Calculated properties

## Ca5LaIn3 [P63/mcm]
r²SCAN results
lanthanum electric field gradient (V$_{zz}$): 3.29 ×10²¹ V/m²
(V$_{xx}$ − V$_{yy}$)/V$_{zz}$ at the La site: 0.00
modulus of the lanthanum nuclear quadrupole coupling e²Qq/h: 16.4 MHz
highest La NQR frequency: 3.52 MHz
indium electric field gradient (V$_{zz}$): 5.57 ×10²¹ V/m²
(V$_{xx}$ − V$_{yy}$)/V$_{zz}$ at the In site: 0.88

## Ca$_{2}$CuO$_{2}$Cl$_{2}$ [I4/mmm]
r2SCAN+U results
calcium electric field gradient (V$_{zz}$): 0.40 ×10²¹ V/m²
(V$_{xx}$ − V$_{yy}$)/V$_{zz}$ at the Ca site: 0.00
modulus of the calcium nuclear quadrupole coupling e²Qq/h: 0.394 MHz
highest Ca NQR frequency: 0.084 MHz
copper electric field gradient (V$_{zz}$): -9.29 ×10²¹ V/m²
(V$_{xx}$ − V$_{yy}$)/V$_{zz}$ at the Cu site: 0.00